First-principles data

Calculations on Ho2FeGa8 in P4/mmm, no. 123 with PBE yield a lattice constant a of 4.231 Å and a lattice constant c of 11.16 Å.
Calculations on W2MoN3 in P-6m2, no. 187 (-1% (0001) biaxial strain) with PBEsol (remark: without LO-TO splitting) yield a highest zone-center phonon frequency of 518 cm⁻¹.